Relaxed structures from a DFT study of interstitial O near the interface of SiO2 on Si(001)

They can include metastable forms and reference structures, such as a clean host or a free molecule. Learned potentials proposed many of the starting structures, and made any amorphous part.

A periodic cell (H12O173Si332, charge -2), relaxed in HSE06:
517
Lattice="12.1738 12.1738 0 -12.1738 12.1738 0 -0.3008 0.1299 29.8115" pbc="T T T"
O 0.968 8.331 0.036
O 0.969 20.506 0.033
O 5.983 6.08 0.133
Si -2.798 11.264 0.135
Si 9.372 11.264 0.128
O 5.985 18.255 0.133
O -8.346 13.55 0.249
O 3.827 13.552 0.252
Si 2.463 8.955 0.423
Si 2.464 21.131 0.418
O -1.732 10.12 0.517
O -1.736 22.295 0.513
Si 4.492 5.559 0.648
Si -9.898 13.097 0.57
Si 2.275 13.098 0.572
Si -4.703 6.625 0.699
Si -0.447 7.685 0.659
Si -5.039 10.572 0.659
Si 7.132 10.571 0.654
Si -6.869 14.09 0.722
Si 5.306 14.091 0.723
Si 4.495 17.732 0.652
Si -4.704 18.797 0.696
Si -0.448 19.861 0.655
Si -0.258 3.913 0.771
Si -0.258 16.087 0.771
Si -2.605 3.298 0.931
Si -2.604 15.472 0.932
O -2.302 12.509 1.018
O 9.865 12.51 1.014
Si -9.841 10.982 1.708
Si 2.333 10.982 1.709
Si 3.526 7.344 1.838
Si 3.526 19.52 1.836
Si -1.257 21.616 1.947
Si 1.128 2.435 1.975
Si -0.065 5.877 2.009
Si -4.959 8.595 1.958
Si 7.215 8.595 1.955
Si -1.255 9.441 1.951
Si -6.048 12.253 1.953
Si 6.126 12.252 1.951
Si 1.126 14.61 1.977
Si -0.067 18.054 2.007
Si -3.752 4.978 2.066
Si -7.344 15.914 2.08
Si 4.831 15.914 2.083
Si -3.751 17.153 2.065
Si -2.506 13.577 2.243
Si 9.665 13.575 2.241
Si 0.529 10.416 3.192
Si -7.99 11.561 3.17
Si 4.185 11.56 3.168
Si 0.527 22.589 3.189
Si 2.932 3.144 3.334
Si 1.776 6.644 3.278
Si -6.842 8.014 3.257
Si 5.333 8.013 3.255
Si 2.931 15.318 3.334
Si 1.774 18.819 3.275
Si -1.916 5.56 3.41
Si -3.123 9.097 3.353
Si 9.049 9.097 3.352
Si -5.526 16.463 3.426
Si 6.649 16.461 3.43
Si -1.916 17.736 3.412
Si -0.581 1.776 3.462
Si -4.359 12.866 3.458
Si 7.813 12.863 3.459
Si -0.582 13.955 3.469
Si 1.14 8.549 4.565
Si -7.414 9.806 4.649
Si 4.762 9.805 4.647
Si -8.619 13.398 4.58
Si 3.555 13.396 4.577
Si 1.134 20.722 4.561
Si -1.286 3.675 4.701
Si 2.375 4.919 4.739
Si -6.176 6.182 4.657
Si 6.001 6.184 4.655
Si -3.723 10.965 4.688
Si 8.45 10.962 4.691
Si -0.039 12.11 4.744
Si -1.288 15.855 4.708
Si 2.371 17.094 4.736
Si -0.042 24.282 4.742
Si -2.511 7.348 4.779
Si -4.962 14.663 4.804
Si 7.211 14.658 4.806
Si -2.513 19.523 4.782
Si -0.64 7.973 6.034
Si 2.943 9.158 5.992
Si -5.569 10.374 6.027
Si 6.603 10.368 6.03
Si -10.387 12.783 6.031
Si 1.79 12.786 6.033
Si -6.833 14.016 6.035
Si 5.337 14.009 6.036
Si -0.642 20.148 6.038
Si 2.936 21.329 5.988
Si -3.095 3.069 6.084
Si 0.529 4.303 6.056
Si 4.213 5.535 6.052
Si -4.364 6.738 6.069
Si -1.906 11.561 6.063
Si 10.268 11.555 6.067
Si -3.102 15.254 6.092
Si 0.528 16.483 6.061
Si 4.206 17.705 6.052
Si -4.367 18.914 6.074
Si 1.146 2.454 7.378
Si -3.728 4.9 7.41
Si -0.065 6.133 7.398
Si 3.582 7.356 7.394
Si -4.961 8.561 7.416
Si 7.213 8.561 7.426
Si -1.286 9.758 7.427
Si -9.815 10.963 7.391
Si 2.37 10.968 7.394
Si -6.177 12.205 7.39
Si 5.994 12.196 7.391
Si -2.499 13.41 7.407
Si 9.675 13.404 7.412
Si 1.15 14.631 7.379
Si -7.387 15.859 7.393
Si 4.778 15.852 7.392
Si -3.738 17.083 7.427
Si -0.07 18.311 7.405
Si 3.568 19.526 7.39
Si -1.288 21.93 7.437
Si 1.761 6.727 8.75
Si -7.995 11.573 8.742
Si -4.342 12.827 8.748
Si 7.829 12.809 8.747
Si -9.211 15.256 8.738
Si 6.619 16.437 8.745
Si -0.674 1.852 8.757
Si -1.894 5.517 8.753
Si -6.778 7.934 8.764
Si 5.401 7.938 8.787
Si -3.122 9.146 8.776
Si 0.536 10.4 8.762
Si 4.184 11.573 8.762
Si -0.677 14.042 8.75
Si 2.958 15.256 8.755
Si -5.565 16.454 8.774
Si -1.901 17.703 8.763
Si 1.752 18.904 8.762
Si -3.124 21.315 8.788
Si 0.535 22.567 8.776
Si -1.271 3.689 10.114
Si 2.379 4.902 10.11
Si -2.529 7.302 10.133
Si 1.127 8.551 10.088
Si -7.388 9.762 10.102
Si 4.799 9.767 10.132
Si -3.73 11.002 10.098
Si 8.444 10.995 10.113
Si -12.249 12.224 10.135
Si -0.07 12.236 10.114
Si -8.614 13.417 10.077
Si 3.575 13.421 10.101
Si -4.93 14.649 10.135
Si 7.235 14.633 10.117
Si -1.273 15.874 10.116
Si 2.364 17.076 10.123
Si 6.007 18.254 10.107
Si 1.117 20.72 10.112
Si -6.172 18.272 10.157
Si -2.53 19.481 10.157
Si 2.948 9.139 11.437
Si -5.561 10.386 11.44
Si -6.788 14.006 11.429
Si 2.958 21.314 11.434
Si -3.109 3.091 11.469
Si 0.577 4.281 11.471
Si 4.172 5.493 11.521
Si -4.352 6.669 11.495
Si -0.689 7.926 11.453
Si 6.626 10.391 11.481
Si -1.908 11.637 11.453
Si 10.262 11.606 11.479
Si -10.416 12.835 11.479
Si 1.748 12.846 11.476
Si 5.402 14.019 11.463
Si -3.101 15.311 11.495
Si 0.55 16.476 11.494
Si 4.196 17.661 11.483
Si -4.345 18.861 11.542
Si -0.701 20.102 11.49
Si -0.026 6.106 12.809
Si 3.531 7.351 12.847
Si -4.977 8.543 12.765
Si 7.215 8.56 12.827
Si -1.332 9.771 12.754
Si -9.859 10.955 12.76
Si 2.333 10.97 12.751
Si -6.189 12.202 12.801
Si 6.022 12.223 12.841
Si -2.489 13.482 12.819
Si 9.675 13.459 12.827
Si -7.372 15.791 12.829
Si 4.797 15.82 12.847
Si 3.568 19.502 12.799
Si -1.336 21.937 12.816
Si 1.2 2.491 12.884
Si -3.727 4.858 12.907
Si 1.189 14.67 12.88
Si -0.022 18.297 12.86
Si -3.692 17.073 12.978
Si -6.796 7.987 14.129
Si -3.177 9.192 14.092
Si 0.508 10.324 14.075
Si -8.039 11.532 14.105
Si 4.141 11.564 14.102
Si -4.355 12.89 14.12
Si 0.541 22.416 14.113
Si -0.666 1.891 14.185
Si -1.817 5.502 14.173
Si 5.367 7.982 14.155
Si 7.853 12.887 14.205
Si -0.667 14.091 14.201
Si -5.605 16.364 14.249
Si 1.792 18.954 14.213
Si -3.174 21.375 14.201
Si 1.744 6.698 14.253
Si -9.117 15.194 14.295
Si 3.029 15.224 14.294
Si 6.577 16.396 14.266
Si -1.799 17.767 14.306
Si -2.452 7.4 15.409
Si -3.821 11.046 15.409
Si -0.108 12.153 15.39
Si -6.262 18.285 15.424
Si -0.081 24.305 15.355
Si -6.199 6.17 15.453
Si -7.465 9.749 15.528
Si 4.775 9.81 15.519
Si 8.4 11.06 15.545
Si -1.255 3.692 15.612
Si 2.517 4.907 15.622
Si 1.073 8.559 15.556
Si -8.591 13.252 15.601
Si 3.583 13.292 15.587
Si -1.227 15.884 15.648
Si 2.475 17.133 15.582
Si -2.492 19.645 15.625
Si 0.854 20.592 15.58
Si -5.04 14.51 15.702
Si 7.134 14.564 15.737
Si -4.238 6.594 16.618
Si -4.343 18.655 16.642
Si -5.773 10.893 16.723
Si -1.903 11.423 16.686
Si 2.697 21.435 16.721
Si 2.851 9.395 16.82
Si 6.405 10.941 16.815
Si 10.366 11.498 16.763
Si -10.405 12.231 16.764
Si 1.77 12.308 16.764
Si -3.282 15.628 16.833
Si -3.297 3.554 16.861
Si 0.677 4.298 16.902
Si -0.915 8.456 16.855
Si 4.306 5.635 17.041
Si -6.651 13.186 16.966
Si 5.507 13.229 16.979
Si 0.66 16.603 16.954
O -3.911 17.111 16.973
Si 4.307 17.751 16.978
O -3.877 5.071 17.089
O -1.439 9.948 17.222
O -9.871 10.769 17.237
O 2.313 10.863 17.307
O -1.15 22.284 17.353
O 0.368 5.736 17.598
O 0.291 18.051 17.609
Si -1.956 20.882 17.57
H 4.798 16.524 17.673
H -7.387 16.565 17.717
H 10.108 12.487 17.846
O -4.348 7.617 17.885
H -2.148 12.304 17.859
O -4.701 19.355 18.04
O 1.041 3.301 18.144
O 3.108 8.473 18.149
O 8.781 9.2 18.064
O -5.304 10.148 18.127
O 1.247 13.037 18.122
O 3.05 20.566 18.1
O 6.612 10.196 18.23
O -10.883 12.891 18.178
O 1.068 15.636 18.216
O -2.97 3.117 18.408
O -0.83 7.829 18.361
O -3.009 15.203 18.397
Si 4.132 19.476 18.608
Si 4.258 7.423 18.675
Si 7.247 8.7 18.719
O -1.102 20.046 18.673
Si -0.487 6.332 18.822
Si -5.165 8.675 18.779
O -6.652 8.077 18.95
O -1.884 17.56 18.917
Si -0.606 18.537 18.859
Si 1.583 2.054 19.009
O -1.837 5.478 18.991
O 5.593 8.191 19.037
Si 1.576 14.331 19.013
Si -7.573 13.493 19.182
Si 4.58 13.525 19.191
O -8.983 14.339 19.226
O 3.184 14.394 19.233
Si -2.524 4.147 19.58
Si -2.57 16.257 19.552
O -7.863 12.008 19.812
O 4.274 12.049 19.819
O 3.738 6.782 20.123
O 3.715 18.885 20.097
O 0.38 6.315 20.163
O -4.355 8.828 20.17
O -6.545 14.269 20.169
O 5.615 14.296 20.177
O 0.285 18.426 20.189
O 7.761 8.754 20.293
O 0.764 1.953 20.407
O -3.78 4.626 20.448
O 0.76 14.158 20.407
O -3.812 16.745 20.431
O -1.427 3.399 20.462
O -1.47 15.54 20.46
H -10.056 10.993 20.605
H 2.119 10.984 20.626
O -6.109 17.902 20.81
O 6.076 17.916 20.8
H 2.425 7.893 21.034
H 2.359 20.038 20.967
Si -0.653 2.18 21.147
O -3.475 11.138 21.133
O 8.698 11.131 21.133
Si -8.728 11.394 21.059
Si 3.448 11.396 21.071
O -1.589 13.02 21.148
O 10.567 13.037 21.128
O -4.181 13.634 21.111
O 7.982 13.632 21.098
Si -0.657 14.357 21.152
Si 4.714 6.402 21.374
Si 4.691 18.535 21.36
Si -4.919 4.917 21.526
Si -4.067 9.684 21.507
Si 8.092 9.679 21.541
Si -5.641 14.19 21.504
Si 6.53 14.194 21.502
Si -4.927 17.08 21.518
Si 0.538 6.953 21.629
Si 9.093 12.593 21.648
Si 0.486 19.105 21.63
O 1.677 20.19 21.628
O 1.722 8.04 21.678
O -7.971 10.124 21.716
O 4.215 10.135 21.725
Si -3.07 12.6 21.661
O -0.837 7.676 22.048
O -5.49 15.678 22.111
O 6.697 15.687 22.103
O -0.867 19.84 22.082
O -7.159 7.699 22.195
O 5.064 7.717 22.235
O -8.855 12.54 22.204
O 3.315 12.536 22.223
O 3.994 5.275 22.297
O -5.458 9.782 22.308
O 4 17.405 22.285
O 6.728 9.854 22.392
O -2.988 9.011 22.482
O 0.783 5.7 22.623
Si -6.952 9.25 22.589
Si 5.244 9.277 22.61
O -6.339 13.244 22.631
O 5.832 13.261 22.637
O 0.779 17.873 22.639
O -2.989 21.238 22.556
O -0.405 2.643 22.68
O -0.405 14.826 22.682
O -4.41 5.807 22.782
O -4.399 17.966 22.769
O -2.205 4.564 23.194
Si -1.791 8.234 23.203
Si -7.862 13.326 23.197
Si 4.312 13.318 23.212
O -8.282 14.878 23.152
O 3.873 14.866 23.187
O -2.188 16.754 23.205
Si -1.807 20.419 23.238
O -3.138 12.677 23.28
O 9.035 12.696 23.268
Si 3.878 4.258 23.542
Si 3.874 16.421 23.559
Si -1.165 3.5 23.82
Si -1.162 15.68 23.825
Si -3.217 5.636 23.856
Si -3.221 17.812 23.859
Si 1.08 5.312 24.148
O -2.44 7.029 24.076
O -2.463 19.21 24.106
O -0.921 9.152 24.223
O -7.181 9.414 24.195
O 4.97 9.427 24.216
Si 1.075 17.492 24.164
O 2.463 4.519 24.264
O 2.47 16.719 24.281
O -0.903 21.309 24.256
O -0.869 12.415 24.483
O 11.294 12.404 24.489
Si -2.321 13.106 24.594
Si 9.846 13.105 24.588
O -7.134 16.705 24.645
O 5.047 16.706 24.648
O -2.062 2.516 24.731
O -0.078 4.314 24.695
O 4.233 12.64 24.691
O -7.956 12.651 24.677
O -2.068 14.692 24.725
O -0.068 16.475 24.71
O 1.14 6.661 25.021
O -10.491 11.995 24.981
O 1.693 11.994 24.983
O 1.12 18.838 25.039
O 4.791 7.057 25.174
O 4.796 19.23 25.166
O -3.754 5.109 25.279
O -3.768 17.269 25.274
Si -6.744 8.509 25.466
Si 5.422 8.513 25.471
O -5.122 8.503 25.637
O 7.047 8.503 25.642
Si -11.962 12.15 25.633
Si 0.221 12.15 25.628
Si 4.944 5.606 25.849
Si -1.002 9.365 25.832
Si -9.098 12.284 25.762
Si 3.085 12.278 25.77
O -3.098 12.633 25.909
O 9.06 12.636 25.9
Si 4.949 17.781 25.851
Si -1.001 21.54 25.859
O -2.588 9.407 26.122
O -2.588 21.586 26.138
O -0.251 10.736 26.3
O -0.251 22.915 26.321
Si 1.125 7.367 26.467
O 2.256 8.52 26.512
Si 1.121 19.544 26.484
O 2.26 20.693 26.51
O 0.313 1.301 26.603
O -0.305 8.123 26.622
Si -4.103 9.268 26.643
Si 8.065 9.269 26.645
O 0.319 13.47 26.604
Si -4.411 5.074 26.746
O -8.87 11.009 26.723
O 3.301 11.006 26.738
O -9.269 13.565 26.746
Si -4.416 17.244 26.743
O -5.892 17.89 26.733
O 6.29 17.899 26.729
O -0.302 20.305 26.662
O 3.689 5.201 26.764
O -4.7 10.763 26.831
O 7.467 10.763 26.835
O 2.91 13.563 26.75
O 3.697 17.38 26.77
O -7.366 8.99 26.887
O 4.806 8.983 26.899
Si -3.875 12.104 27.198
Si 8.292 12.105 27.194
O -4.696 15.729 27.212
O 7.475 15.733 27.209
Si -8.862 9.488 27.259
Si 3.312 9.482 27.266
Si -10.615 14.094 27.481
Si 1.564 14.093 27.482
O 1.75 3.54 27.641
O 1.402 6.196 27.573
O 1.757 15.714 27.639
O 1.411 18.372 27.585
Si 2.489 4.995 27.811
O -3.449 5.891 27.768
O -4.875 13.218 27.78
O 7.295 13.221 27.779
Si 2.495 17.168 27.816
O -3.453 18.066 27.761
O -4.01 8.479 28.048
O -4.017 20.654 28.052
O -2.838 11.728 28.379
O 9.333 11.733 28.374
Si -4.873 14.695 28.43
Si 7.299 14.698 28.428
Si -3.438 7.158 28.809
O -9.172 9.399 28.848
Si -3.441 19.331 28.805
O 2.999 9.392 28.854
O -10.887 13.383 28.911
O 1.288 13.387 28.913
H -0.167 4.276 29.171
H -6.127 10.488 29.229
H 6.04 10.487 29.227
H -0.165 16.448 29.171
O 3.173 5.172 29.272
O -1.913 7.43 29.349
O -6.267 14.769 29.265
O 5.905 14.773 29.265
O 3.179 17.339 29.277
O -1.916 19.603 29.347
O -3.609 14.994 29.382
O 8.564 15 29.379
